| Formula | Space group | Case | Theory | Result |
|---|---|---|---|---|
| LaIrSbO6 | P312, no. 149 | F_O, 1 in 18 | BLYP | electronic density of states near the Fermi level (within about 0.4 eV) 0.476 states/eV per atom; spin polarisation in the vicinity of the Fermi level -31.59 %; net spin magnetic moment per cell 1.99 μ_B; largest atomic spin magnetic moment 0.451 μ_B |
| CuAu3Ag2Zn8 | Pm | - | r2SCAN | electronic density of states near the Fermi level (within about 0.4 eV) 0.243 states/eV per atom |
| Sr2Au2Al | C2/m, no. 12 | v_Sr^× (8-fold site), 30-atom cell | r2SCAN | electronic density of states near the Fermi level (within about 0.4 eV) 0.574 states/eV per atom |
| Co3Cu3Ni2 | P2/m, no. 10 | - | HSE06 | electronic density of states near the Fermi level (within about 0.4 eV) 0.299 states/eV per atom; spin polarisation in the vicinity of the Fermi level -31.75 %; largest atomic spin magnetic moment 1.966 μ_B |
| In3Ga3P4Sb2 | P1, no. 1 | v_Ga^× (next to 1 In, 1 P and 2 Sb), 36-atom cell | LDA | electronic density of states near the Fermi level (within about 0.4 eV) 0.261 states/eV per atom |
| Ir3Ni | P-6m2, no. 187 | v_Ir^× (next to 12 Ir), 36-atom cell | HISS | electronic density of states near the Fermi level (within about 0.4 eV) 0.776 states/eV per atom |
| SrAu2Ge2 | Cmme, no. 67 | As_Ge (4-fold site), 1 in 12 | r2SCAN+SOC | electronic density of states near the Fermi level (within about 0.4 eV) 0.373 states/eV per atom |
| La2Ag2Al3 | C2/m, no. 12 | Pb_Al (5-fold site), 1 in 12 | r2SCAN | electronic density of states near the Fermi level (within about 0.4 eV) 0.569 states/eV per atom |
| Y5SnS4 | I4/m, no. 87 | Se_S, 1 in 12 | HSE06 | electronic density of states near the Fermi level (within about 0.4 eV) 0.337 states/eV per atom |
| Zr3N2 | Immm, no. 71 | v_N^×, 35-atom cell | LDA | electronic density of states near the Fermi level (within about 0.4 eV) 0.483 states/eV per atom |
| LaFe2Ga9 | P6/mmm, no. 191 | - | WC | electronic density of states near the Fermi level (within about 0.4 eV) 0.471 states/eV per atom |
| Nb3Au2 | I4/mmm, no. 139 | Ag_Au, 1 in 10 | rev-vdW-DF2 | electronic density of states near the Fermi level (within about 0.4 eV) 0.668 states/eV per atom |